First-principles data

PBEsol ΔSCF on HSE06 geometries predicts that an Al atom (bonded to 3 O at 1.78 to 1.79 Å and 2 F at 1.88 to 1.92 Å; bonded to the added F; 3.6 Å into the amorphous Al2O3 from the interface) at an O vacancy with added 2 F (charge 0; 2.3 Å into the amorphous Al2O3 from the interface) in a stack of a-Al2O3 on a-InGaZnO4 (remark: atoms' shifts narrowly missed their lab check; one small model of the interface; the frozen core made Al's shifts 12% off in test molecules) has an Al 2p binding energy shift relative to the average inside the defect-free amorphous Al2O3 of 0.54 eV, an Al 2p initial-state shift with respect to the average binding energy in the interior of the amorphous Al2O3 without the defect of 0.38 eV and a final-state relaxation component of the aluminum 2p photoemission shift from the average line inside the amorphous Al2O3 before the defect is introduced of 0.16 eV.
PBEsol ΔSCF on HSE06 geometries gives an Al atom (bonded to 3 O at 1.72 to 1.80 Å and 1 Al at 2.75 Å; 1.6 Å from the defect's centre; 0.4 Å into the amorphous Al2O3 from the interface) at an O vacancy (charge 0; 1.2 Å into the amorphous Al2O3 from the interface) in a stack of a-Al2O3 on a-In3GaZn2O8 (remark: atoms' shifts narrowly missed their lab check; one small model of the interface; the frozen core made Al's shifts 12% off in test molecules) a defect-induced shift in the Al 2p binding energy of the same atom of -0.44 eV, an initial-state part of the defect-induced Al 2p BE shift (same atom, with vs. without the defect) of 0.09 eV and a final-state (screening) contribution to the Al 2p binding energy shift relative to the same atom in the defect-free structure of -0.53 eV.
r2SCAN ΔSCF predicts that an oxygen dopant on an arsenic site next to an interstitial hydrogen atom in AlAs (aluminum arsenide) (charge +2, atom: Al with 1 O at 1.93 Å and 3 As at 2.42 to 2.52 Å, 1.9 Å from the defect) (remark: such values missed their lab check, which had only other elements; one k-point can split like atoms by about 0.3 eV) has an E_B(Al 2p) − E_B(Al 2p, perfect crystal) of 1.38 eV, an initial-state contribution to the Al 2p core-level shift relative to the perfect crystal of 1.18 eV and a screening contribution to the Al 2p binding-energy shift with respect to the pristine crystal of 0.20 eV.